Calculated properties

Q: What does r²SCAN give for cubic VPtSi (vanadium platinum silicide) (No. 216)?
A: The E_f is -0.54 eV/atom.

Q: What does GGA-PBE give for tetragonal ordered AlP₀.₅As₀.₅ (No. 115) ((001) biaxial strain, ε = +1.2%)?
A: The (001) out-of-plane strain is -1.157 %.

Task: estimate the GGA-PBEsol result for cubic Li₃TaTe₄ (lithium tantalum telluride) (No. 221).
Answer: E_f 0.42 eV/atom

Q: What does r²SCAN give for YMn3Nb3Ge6 (P6mm) (+1.6% biaxial strain in the (0001) plane, other dimensions held)?
A: The density of states within about 0.4 eV of the Fermi energy is 0.563 states/eV per atom, the spin polarisation of the electronic states near the Fermi level is -10.82 % and the maximum local spin moment is 3.026 μ_B.